Simulation summary

| Compound | Case | Theory | Remark | ⁷¹Ga quadrupolar coupling constant C_Q [MHz] | EFG tensor asymmetry |
|---|---|---|---|---|---|
| a-In-Ga-O (cation ratio In:Ga = 1:2) | Ga atom (bonded to 5 O at 1.87 to 2.13 Å), non-defective cell, melt-quench realization 3 | DFT (r2SCAN) | such values missed their lab check; a learned potential made the glass | -17.5 | 0.79 |